1. Ba2Ag4SnBi3 [#115]: r2SCAN+rVV10 unscreened plasma energy of free electrons 3.19 eV, least unscreened plasma energy over polarisations 1.88 eV, lowest plasmon 10.81 eV, sunlight absorbed by an opaque piece 48 %, daylight through a 10 nm film 32 %, width of hyperbolic range 0.13 eV
2. Ba3CaAu4 [#123]: r2SCAN meta-GGA unscreened plasma energy of free electrons 4.41 eV, least unscreened plasma energy over polarisations 4.27 eV, lowest plasmon 9.35 eV, plasmonic quality −ε1/ε2 at 633 nm 0.50, sunlight absorbed by an opaque piece 43 %, daylight through a 10 nm film 60 %
3. Sc3AgGa2 [#164]: r2SCAN meta-GGA unscreened plasma energy of free electrons 2.68 eV, least unscreened plasma energy over polarisations 2.47 eV, lowest plasmon 13.67 eV, sunlight absorbed by an opaque piece 48 %, daylight through a 10 nm film 26 %, width of hyperbolic range 0.00 eV
4. Au2BiP2 [#63]: r2SCAN meta-GGA unscreened plasma energy of free electrons 5.02 eV, least unscreened plasma energy over polarisations 4.57 eV, lowest plasmon 17.11 eV, plasmonic quality −ε1/ε2 at 633 nm 0.20, sunlight absorbed by an opaque piece 41 %, daylight through a 10 nm film 29 %
5. MgZrIn [#38]: r2SCAN meta-GGA unscreened plasma energy of free electrons 3.57 eV, least unscreened plasma energy over polarisations 2.90 eV, lowest plasmon 13.50 eV, sunlight absorbed by an opaque piece 46 %, daylight through a 10 nm film 26 %, width of hyperbolic range 0.00 eV
6. NiAuBi2 [#164]: r2SCAN meta-GGA unscreened plasma energy of free electrons 5.61 eV, least unscreened plasma energy over polarisations 4.41 eV, lowest plasmon 14.03 eV, plasmonic quality −ε1/ε2 at 633 nm 0.33, sunlight absorbed by an opaque piece 30 %, daylight through a 10 nm film 16 %
7. BaY2Zn3 [P4/mmm]: r2SCAN meta-GGA unscreened plasma energy of free electrons 3.72 eV, least unscreened plasma energy over polarisations 2.81 eV, lowest plasmon 11.35 eV, plasmonic quality −ε1/ε2 at 633 nm 0.08, sunlight absorbed by an opaque piece 43 %, daylight through a 10 nm film 29 %
8. HfZr2Pd9 [#123]: r2SCAN meta-GGA unscreened plasma energy of free electrons 2.35 eV, least unscreened plasma energy over polarisations 2.03 eV, lowest plasmon 9.54 eV, sunlight absorbed by an opaque piece 44 %, daylight through a 10 nm film 8 %, width of hyperbolic range 0.00 eV
9. MgNbNi4 [#216]: r2SCAN meta-GGA unscreened plasma energy of free electrons 3.18 eV, lowest plasmon 13.13 eV, sunlight absorbed by an opaque piece 35 %, daylight through a 10 nm film 16 %, mean interband ε2 from 800 to 2500 nm 61
10. Mn2CoAl3 [#123]: r2SCAN meta-GGA unscreened plasma energy of free electrons 3.04 eV, least unscreened plasma energy over polarisations 2.95 eV, lowest plasmon 18.49 eV, sunlight absorbed by an opaque piece 44 %, daylight through a 10 nm film 29 %, width of hyperbolic range 0.00 eV
11. SrCu3In3 [Pmmn]: r2SCAN meta-GGA unscreened plasma energy of free electrons 4.53 eV, least unscreened plasma energy over polarisations 3.73 eV, lowest plasmon 11.36 eV, plasmonic quality −ε1/ε2 at 633 nm 0.89, sunlight absorbed by an opaque piece 30 %, daylight through a 10 nm film 30 %
12. Y2RhGa2 [#12]: r2SCAN meta-GGA unscreened plasma energy of free electrons 2.75 eV, least unscreened plasma energy over polarisations 1.71 eV, lowest plasmon 13.88 eV, plasmonic quality −ε1/ε2 at 633 nm 0.12, sunlight absorbed by an opaque piece 45 %, daylight through a 10 nm film 31 %
13. Sr2NiGa2 [C2/m]: r2SCAN meta-GGA unscreened plasma energy of free electrons 3.02 eV, least unscreened plasma energy over polarisations 1.83 eV, lowest plasmon 11.43 eV, plasmonic quality −ε1/ε2 at 633 nm 0.45, sunlight absorbed by an opaque piece 41 %, daylight through a 10 nm film 38 %
14. MgPd2Al [#123]: r2SCAN meta-GGA unscreened plasma energy of free electrons 7.30 eV, least unscreened plasma energy over polarisations 6.76 eV, lowest plasmon 15.58 eV, plasmonic quality −ε1/ε2 at 633 nm 2.1, sunlight absorbed by an opaque piece 25 %, daylight through a 10 nm film 57 %
15. Au5AlBi [#123]: r2SCAN meta-GGA unscreened plasma energy of free electrons 6.38 eV, least unscreened plasma energy over polarisations 5.80 eV, plasmonic quality −ε1/ε2 at 633 nm 1.4, sunlight absorbed by an opaque piece 22 %, daylight through a 10 nm film 30 %, width of hyperbolic range 0.00 eV
16. YbGa6 [#125]: r2SCAN meta-GGA unscreened plasma energy of free electrons 4.59 eV, least unscreened plasma energy over polarisations 2.90 eV, lowest plasmon 13.87 eV, sunlight absorbed by an opaque piece 37 %, daylight through a 10 nm film 13 %, width of hyperbolic range 0.00 eV